First-principles data

evGW0@r2SCAN run on diamond (C), +2.25% shear strain between [001] and [110] finished: computed band gap Eg = 5.71 eV [expt.: unstrained C (diamond, Fd-3m): band gap = 5.5 eV (300 K)]
HSE12s+SOC run on TaNbPt (Fmmm) finished: computed band gap Eg = 0.00 eV
HISS run on W (Cccm, no. 66) finished: computed band gap Eg = 0.00 eV [expt.: W (phase not stated): band gap = 0 eV (a metal, no gap)]
HSE12s+SOC run on CaLaCd2 (Fm-3m), on the lattice of CaLaRh2 finished: computed band gap Eg = 0.00 eV
HSE12s+SOC run on Cu2HfS4Zn (I-42m, no. 121) finished: computed band gap Eg = 2.53 eV
DFT (PBEsol) run on Zr2AgAl (P4/mmm) finished: computed band gap Eg = 0.00 eV
DFT-LDA run on Pb4S3Se (C2/m, no. 12) finished: computed band gap Eg = 0.17 eV
r2SCAN meta-GGA run on MnO3Si (R-3, no. 148), +1.6% biaxial strain in the (0001) plane finished: computed band gap Eg = 3.62 eV
DFT (PBEsol) run on InIrRhTi (I-4m2, no. 119), +1% biaxial strain in the (001) plane finished: computed band gap Eg = 0.00 eV
HSE12s run on N2S2Sb (C2/m, no. 12) finished: computed band gap Eg = 0.00 eV
DFT (PBEsol) run on CuF4Mg (P2_1/c, no. 14) finished: computed band gap Eg = 0.40 eV
vdW-DF3-opt1 run on BeMg3S4 (I-42m, no. 121) finished: computed band gap Eg = 3.46 eV
HSE06 hybrid DFT run on N2TaTi (Pmn2_1, no. 31) finished: computed band gap Eg = 0.00 eV
HISS run on FTeY (Pnma, no. 62), on the lattice of YSeF finished: computed band gap Eg = 2.21 eV
HSE06 hybrid DFT run on As2HfTi2Zr (I4mm, no. 107) finished: computed band gap Eg = 0.00 eV
HSE06 hybrid DFT run on AgCsMgTe2 (I-4m2, no. 119), on the lattice of CsAgCdTe2 finished: computed band gap Eg = 2.46 eV